formula	symmetry	system	theory	result
AuAlS2	C2	-	r²SCAN	field gradient Vzz (Au) -47.1 ×10²¹ V/m²; field gradient's asymmetry (Au) 0.41; quadrupole coupling size (Au) 623 MHz; highest NQR line (Au) 320 MHz
Ca2TaPt4Ge3	P-4m2	-	r²SCAN	field gradient Vzz (Ta) -1.02 ×10²¹ V/m²
Mg2AgAu2	P4/mbm	197Au Mössbauer spectroscopy	r²SCAN	quadrupole splitting (Au) 1.26 mm/s; field gradient Vzz (Au) 10.7 ×10²¹ V/m²; field gradient's asymmetry (Au) 0.84
MoNi2Ir	Pnma	193Ir Mössbauer spectroscopy	r²SCAN	quadrupole splitting (Ir) -0.90 mm/s; field gradient Vzz (Ir) -5.41 ×10²¹ V/m²; field gradient's asymmetry (Ir) 0.69